Computed values

PBE0 predicts that orthorhombic Ni₃V₂O₈ (Cmce, orthorhombic) has an elastic constant C33 of 240 GPa, an elastic constant C44 of 66.3 GPa and an elastic constant C66 of 68.1 GPa. revTPSS predicts that monoclinic ZnWO₄ has an elastic constant C33 of 282 GPa, an elastic constant C44 of 66.0 GPa and an elastic constant C66 of 30.1 GPa. HSE06 hybrid DFT predicts that AlAs has an elastic constant C33 of 116 GPa, an elastic constant C44 of 57.5 GPa and an elastic constant C66 of 57.5 GPa. Experiment gives AlAs (F-43m) a C44 of 57.2 GPa (zinc blende, 300 K). BLYP gives cubic K₂Zn(CN)₄ (Fd3̄m, cubic) an elastic constant C33 of 23.4 GPa, an elastic constant C44 of 4.4 GPa and an elastic constant C66 of 4.4 GPa.